Crystal	System	Theory	Remark	Result
Rh(cyclo[C(CHCH3)CHCHCHCH]) adsorbed on Rh(111) precovered with 3.0 I per nm²	in-plane cell area 1.01 nm²	rev-vdW-DF2	this method missed its lab check on clean surfaces	formation energy (against Rh(s), CH4(g) and H2(g)) 6.40 eV; change in adsorption energy from the clean surface (positive if weaker) 0.20 eV
interstitial O in amorphous InGaZnO4 of low density (5.53 g/cm³)	at a site where it rests at charge 0 as a peroxide ion, with O bonded to Ga at 1.86 Å, and O bonded to Zn at 2.12 Å, Zn at 2.14 Å, In at 2.22 Å, Fermi level at the conduction band minimum, against ½O2	HSE06	a learned potential made the glass; not checked against measurements, and a related check on crystals missed; a single hole may be bound too weakly; one site in one model	formation energy (charge -1) 0.73 eV
Ti(CH3CH(CH3)OH)(NH) adsorbed on the N/Ti-terminated TiN(100) surface	-	r2SCAN+rVV10//rev-vdW-DF2	the same calculation in rev-vdW-DF2 missed its lab check	formation energy (against Ti(s), CH4(g), H2O(g), NH3(g) and H2(g)) 1.39 eV
amorphous indium gallium zinc oxide (In:Ga:Zn = 2:3:1 in atomic ratio) with interstitial hydrogen	averaged across sites, E_F at the CBM, relative to half the H2 energy	DD-PBE0	a learned potential made the glass; not checked against measurements	formation energy (charge +1) -0.25 eV; formation energy (charge -1, counting only the hydride at -1) 0.58 eV
HCOO on F/Mo(110) at an F precoverage of 10.7 atoms/nm²	in-plane cell area 1.12 nm²	r2SCAN+rVV10//rev-vdW-DF2	the same calculation in rev-vdW-DF2 missed its lab check on clean surfaces; the layer rearranges into a higher form than its reference, and a lower one may exist; the layer has a lower arrangement that the search missed	formation energy (against H2O(g), CH4(g) and H2(g)) 0.06 eV; change in adsorption energy from the clean surface (positive if weaker) 0.17 eV
amorphous indium gallium zinc oxide (In:Ga:Zn = 3:1:2 in atomic ratio) with interstitial oxygen	at a site where it rests at charge 0 as a peroxide ion, with O bonded to Ga at 1.95 Å, Zn at 2.38 Å, and O bonded to Zn at 1.98 Å, In at 2.40 Å, In at 2.50 Å, Fermi level at the conduction band minimum, against ½O2	HISS	a learned potential made the glass; not checked against measurements, and a related check on crystals missed; a single hole may be bound too weakly; one site in one model; includes a lasting rearrangement of the glass	formation energy (charge -1) -0.26 eV
an interstitial N2 molecule in amorphous In-Zn oxide (In:Zn = 2:1)	mean over sites beside voids, Fermi level at the conduction band minimum, against N2 gas	HSE06	a learned potential made the glass; not checked against measurements; without dispersion	formation energy (charge 0) 1.53 eV
CH3CHOH(ad) on a Ru(0001) slab preloaded with 1.9 C5H4Et groups per nm²	in-plane cell area 1.59 nm²	rev-vdW-DF2	this method missed its lab check on clean surfaces	formation energy (against CH4(g), H2O(g) and H2(g)) 1.41 eV
N-doped amorphous In-Ga-O (one N_O, In:Ga = 1:1)	averaged over sites, E_F = CBM, ½N2 and ½O2 references	HISS	a learned potential made the glass; not checked against measurements, and a related check on crystals missed; a single hole may be bound too weakly	formation energy (charge 0) 4.76 eV
Rh(acac) adsorbed on Si-terminated MnP-type RhSi(011) (axes b < a < c)	acac: acetylacetonate	optB88-vdW//rev-vdW-DF2	the same calculation in rev-vdW-DF2 missed its lab check	formation energy (against Rh(s), CH4(g), H2O(g) and H2(g)) 3.32 eV
F on O's site in amorphous In-Ga-Zn oxide (In:Ga:Zn = 1:1:2)	at an O site originally bonded to Ga at 1.92 Å, Zn at 1.94 Å, Zn at 2.03 Å, In at 2.20 Å, Fermi level at the conduction band minimum, against ½F2 and ½O2	DD-PBE0	a learned potential made the glass; not checked against measurements; one site in one model	formation energy (charge +1) -0.18 eV
N-vacancy defect near the interface between SiO2 and GaN(1-100)	1.8 Å into the GaN from interface 2, at a site bonded to 4 Ga, Fermi level at the VBM of GaN, against N2 molecules	HISS	one site in one model; the defect moves or rebonds away from this site; not checked against measurements	formation energy (charge +1) -0.81 eV
TiCpCl adsorbed on Al-terminated γ-TiAl(110)	-	r2SCAN+rVV10//rev-vdW-DF2	the same calculation in rev-vdW-DF2 missed its lab check; the energy of spin polarization is rev-vdW-DF2's; the slab's lower magnetic state isn't used	formation energy (against Ti(s), CH4(g), HCl(g) and H2(g)) 2.67 eV
adsorbed SiH2CH3 on Si-terminated CoSi2(111)	-	rev-vdW-DF2	this method missed its lab check	formation energy (against CH4(g), SiH4(g) and H2(g)) -0.63 eV
CCCHCHCHCHCHO on Cu(111)	-	RPBE//rev-vdW-DF2	the same calculation in rev-vdW-DF2 missed its lab check	formation energy (against CH4(g), H2O(g) and H2(g)) 12.69 eV
peroxide defect formed by hole self-trapping (charge state +2) in amorphous In-Ga-Zn-O (In:Ga:Zn = 1:2:1)	averaged over sites at the VBM, E_F = E_C, relative to the pristine film	HISS	a learned potential made the glass; not checked against measurements, and a related check on crystals missed	formation energy (charge +2) 4.59 eV
oxygen vacancy near the a-Al2O3/a-SiO2 interface	in a-Al2O3 2.1 Å from interface 2, at a site bound to 3 Al, Fermi energy at the a-Al2O3 valence-band edge, against the isolated O2 molecule	HISS	one site in one model; not checked against measurements	formation energy (charge 0) 6.01 eV; formation energy (charge -1) 12.00 eV; formation energy (charge -2) 18.02 eV
MoNBr/β-Mo2N(001) (mixed Mo/N termination)	-	RPBE//rev-vdW-DF2	the same calculation in rev-vdW-DF2 missed its lab check	formation energy (against Mo(s), HBr(g), NH3(g) and H2(g)) -0.63 eV
interstitial Cl in amorphous In-Zn oxide (In:Zn = 1:2)	at a site where it rests at charge -1 as a chloride ion, with Cl bonded to Zn at 2.26 Å, Zn at 2.63 Å, Zn at 2.83 Å, In at 2.87 Å, Fermi level at the conduction band minimum, against ½Cl2	HSE06 (relaxed in HSE06)	a learned potential made the glass; not checked against measurements; one site in one model	formation energy (charge -1) -0.41 eV
molecule of O2 occupying an interstice in an amorphous oxide of Ga and Zn in the atomic ratio 1:1	cavity-adjacent position occupied in the 0 charge state by spin-triplet O2, both O atoms uncoordinated by metal, ε_F at the CBM, chemical potential taken from O2 gas	HSE06	a learned potential made the glass; not checked against measurements, and a related check on crystals missed; without dispersion; one site in one model	formation energy (charge 0) 1.15 eV; formation energy (charge -1) 0.46 eV
CH2N adsorbed on Al-terminated θ-CuAl2(001)	-	RPBE//rev-vdW-DF2	the same calculation in rev-vdW-DF2 missed its lab check	formation energy (against CH4(g), NH3(g) and H2(g)) 1.15 eV
F-doped amorphous In-Ga-O (one F_O, In:Ga = 1:2)	O site, pre-defect bonds 1.94/1.97 Å to Ga and 2.19 Å to In, E_F = E_C, vs. ½F2 and ½O2	HSE06 (relaxed in HSE06)	a learned potential made the glass; not checked against measurements; one site in one model; includes a lasting rearrangement of the glass	formation energy (charge -1) 0.59 eV
adsorbed TaHCl4 on Al-terminated Al3Ta(110)	-	optB88-vdW//rev-vdW-DF2	the same calculation in rev-vdW-DF2 missed its lab check	formation energy (against Ta(s), HCl(g) and H2(g)) -5.75 eV
N on O's site in amorphous In-Ga-Zn oxide (In:Ga:Zn = 2:1:3)	at an O site originally bonded to In at 2.10 Å, In at 2.10 Å, Zn at 2.17 Å, In at 2.26 Å, Fermi level at the conduction band minimum, against ½N2 and ½O2	DD-PBE0	a learned potential made the glass; not checked against measurements, and a related check on crystals missed; one site in one model	formation energy (charge +1) 5.66 eV; formation energy (charge -1) 3.99 eV